According to r2SCAN+rVV10 with HSE06 band edges, 1L-tin monosulfide/1L-GeBi2Te4 (remark: this method failed a lab check: barrier for holes) has a valence band offset Ev(GeBi2Te4) − Ev(SnS) of -0.179 eV.
According to r2SCAN+rVV10 with HSE06 band edges, single-layer α-In2Se3 (octahedral indium down) contacted by ruthenium(10-11) (remark: the sheet didn't stay whole; this method failed a lab check: a barrier's change between two contacts, against spectra) has a Schottky barrier height for electrons of -0.228 eV and a Schottky barrier height for holes of 1.77 eV.
According to r2SCAN+rVV10, AuZn(110)/arsenic triselenide (010) (remark: this method failed a lab check: work of separation) has a W_sep of 0.551 J m⁻².
At the r2SCAN level, iridium oxide deposited on gallium arsenide (110) shows an interface energy of -2.13 J m⁻².
According to r2SCAN, orthorhombic HfNZr2 in C222_1, orthorhombic has a formation energy from the elements of -1.04 eV per atom.
At the r2SCAN+rVV10 level, ScPdSb(110)/digallium pentatelluride (101) shows a W_sep of 1.16 J m⁻², a minimum atom–atom distance between film and substrate of 2.65 Å and an interface dipole of -0.360 eV.
According to r2SCAN with HSE06 band edges, In3Ni in contact with a-Al2O3 (remark: a learned potential made the glass; doubtful) has a Schottky barrier height for holes of 4.34 eV.
At the HSE06+SOC level, the interface of Si0.90625Ge0.09375 with Si0.53125Ge0.46875 grown on Si0.75Ge0.25(001) shows a conduction band offset Ec(Si0.53125Ge0.46875) − Ec(Si0.90625Ge0.09375) of 0.252 eV, a valence band offset Ev(Si0.90625Ge0.09375) − Ev(Si0.53125Ge0.46875) of -0.318 eV, a calculated band gap of Si0.90625Ge0.09375 of 0.986 eV and a calculated band gap of Si0.53125Ge0.46875 of 0.920 eV.
According to r2SCAN+rVV10, VFeSb(110)/ScPdSb(110) has a W_sep of 2.26 J m⁻², a minimum atom–atom distance between film and substrate of 2.62 Å and an interface dipole of 0.273 eV.
At the r2SCAN+rVV10 level, sodium(110)/divanadium carbide (010), coincidence cell 3 shows a W_sep of 1.32 J m⁻², a minimum atom–atom distance between film and substrate of 2.52 Å and a Φ(Na) − Φ(V2C) of -0.862 eV.
According to r2SCAN+rVV10, silver(100)/niobium diantimonide (20-1) has a W_sep of 1.59 J m⁻², a minimum atom–atom distance between film and substrate of 2.66 Å and a Φ(Ag) − Φ(NbSb2) of -0.543 eV.
At the r2SCAN+rVV10 level, C2/m In2Si2O7(110) on P63/mmc BN(0001) shows a W_sep of 0.333 J m⁻², a minimum atom–atom distance between film and substrate of 2.95 Å and an interface dipole of 0.260 eV.